Simulation summary

| Crystal | Symmetry | System | Method | Remark | Result |
|---|---|---|---|---|---|
| Sr4Pt2Au | R-3m | (10-11) surface, 8.8 Å film | DFT (PBEsol) | - | density of states within about 0.2 eV of the Fermi level 0.716 states/eV per atom |
| LaCuAlSi$_{2}$ | I$\bar{4}$m2, No. 119 | (100) surface plane, thickness t = 8.1 Å | r²SCAN+SOC | doubtful | density of states within about 0.2 eV of the Fermi level 0.305 states/eV per atom |
| Mg4NiCu2 | R-3m | (0001) surface, 14.0 Å film | DFT (r2SCAN) | - | density of states within about 0.2 eV of the Fermi level 0.460 states/eV per atom |
| ZrIrCuAl | F$\bar{4}$3m, No. 216 | - | DFT (PBEsol) | - | density of states within about 0.2 eV of the Fermi level 0.710 states/eV per atom; mean Fermi velocity 3.427 10⁵ m/s; shear modulus (Hill average) 36.13 GPa; Young's modulus (Hill average) 101.6 GPa; elastic constant C11 212.2 GPa; elastic constant C12 164.9 GPa |
| TiNbMnRu | P4mm | (110) surface, 19.3 Å film | r²SCAN+rVV10 | - | density of states within about 0.2 eV of the Fermi level 0.445 states/eV per atom |
| Sc$_{2}$ZrZn | - | slab model of the (110) surface, ~9 Å thick, indexed on the ordered crystal's axes | DFT (PBEsol) | - | density of states within about 0.2 eV of the Fermi level 1.020 states/eV per atom |
| La$_{4}$N$_{2}$O | R$\bar{3}$m, No. 166 | (11$\bar{2}$0) surface plane, thickness t = 9.1 Å | hybrid DFT (HSE06) | - | density of states within about 0.2 eV of the Fermi level 0.394 states/eV per atom |
| NbInS$_{2}$ | - | slab model of the (11$\bar{2}$0) surface, ~8 Å thick, outermost Nb replaced by Sb | DFT (PBEsol) | - | density of states within about 0.2 eV of the Fermi level 0.128 states/eV per atom |
| ScNbB$_{3}$ | Cmcm, No. 63 | (001) surface plane, thickness t = 6.2 Å | DFT (PBEsol) | - | density of states within about 0.2 eV of the Fermi level 0.512 states/eV per atom |
| L12 AgCu3 | Pm-3m | (111) surface, 4.3 Å film | DFT (PBEsol) | - | density of states within about 0.2 eV of the Fermi level 0.296 states/eV per atom |
| Ti$_{3}$VC$_{3}$ | Cmcm, No. 63 | (001) surface plane, thickness t = 6.5 Å | hybrid DFT (HSE06) | - | density of states within about 0.2 eV of the Fermi level 0.305 states/eV per atom |
| CuAl$_{4}$ | R$\bar{3}$m, No. 166 | (10$\bar{1}$1) surface plane, thickness t = 9.7 Å | OFR2 | - | density of states within about 0.2 eV of the Fermi level 0.361 states/eV per atom |
| ScRu$_{2}$P$_{2}$ | I4/mmm, No. 139 | (100) surface plane, thickness t = 4.0 Å | DFT (PBEsol) | - | density of states within about 0.2 eV of the Fermi level 0.814 states/eV per atom |
| Y$_{3}$CoTe | P2$_{1}$/m, No. 11 | (110) surface plane, thickness t = 3.5 Å | vdW-DF2 | - | density of states within about 0.2 eV of the Fermi level 1.122 states/eV per atom |
| TiW | Cmme | - | BEEF-vdW | - | density of states within about 0.2 eV of the Fermi level 1.372 states/eV per atom; mean Fermi velocity 2.914 10⁵ m/s |
| MgTiTa | P4/nmm, No. 129 | - | hybrid DFT (HSE06) | - | density of states within about 0.2 eV of the Fermi level 0.590 states/eV per atom |
| ThCr2Si2-type SrCo$_{2}$Si$_{2}$ | I4/mmm, No. 139 | - | mBEEF | - | density of states within about 0.2 eV of the Fermi level 0.304 states/eV per atom |
| Y3Co | Pnma | (100) surface, 6.9 Å film | DFT (r2SCAN) | - | density of states within about 0.2 eV of the Fermi level 0.867 states/eV per atom |
| TlFeSe$_{2}$ | C2/m, No. 12 | - | DFT (r2SCAN) | not the ground state; doubtful | density of states within about 0.2 eV of the Fermi level 0.670 states/eV per atom |
| EuC$_{2}$ (europium dicarbide) | I4/mmm, No. 139 | (100) surface plane, thickness t = 7.6 Å | hybrid DFT (HSE06) | - | density of states within about 0.2 eV of the Fermi level 0.295 states/eV per atom; spin polarisation near the Fermi level 71.27 %; largest spin moment on one atom 6.837 μB |
| Hf$_{4}$TiN$_{5}$ | I4/m, No. 87 | (110) surface plane, thickness t = 5.0 Å | MS-B86bl | - | density of states within about 0.2 eV of the Fermi level 0.424 states/eV per atom |
| Hf$_{3}$Al$_{2}$ | - | slab model of the (100) surface, ~11 Å thick, outermost Al replaced by Ga | DFT (PBEsol) | - | density of states within about 0.2 eV of the Fermi level 1.092 states/eV per atom |
| La$_{2}$Rh$_{3}$Ge | P6$_{3}$/mmc, No. 194 | (10$\bar{1}$0) surface plane, thickness t = 4.9 Å | DFT (r2SCAN) | - | density of states within about 0.2 eV of the Fermi level 1.002 states/eV per atom |
| Sr2Ir | Fm-3m | - | DFT (r2SCAN) | - | density of states within about 0.2 eV of the Fermi level 0.886 states/eV per atom; mean Fermi velocity 3.569 10⁵ m/s |